First-principles data

When the band of the O-H stretch of weakly hydrogen-bonded OH bonded to Si (one mode per cell) at the reacting site before the step O-HfCl3* + iPrOH → O-HfCl2(OiPr)* + HCl (earlier: HfCl4 binds at O-H and loses Cl as HCl) on hydroxylated α-cristobalite SiO2(101) (single silanols, 4.9 OH/nm²) (1.6 nm² cell) is calculated with GGA-PBEsol (remark: not checked against measurements), the IR intensity per cell from the dynamic dipole normal to the surface is 1.2 km/mol.